Simulation summary

GGA-PBEsol predicts that GaAl2B2N5 (space group R3m, #160) has a formation energy from the elements of -0.90 eV atom⁻¹.